Simulation summary

At the PBEsol level, tetragonal Sn2PbC in #122 shows a formation energy of 0.7 eV/atom. At the r2SCAN level, rhombohedral ordered Mg0.5Cd0.5O in #160 (at 8 GPa) shows a ΔV/V0 of -6.246 %.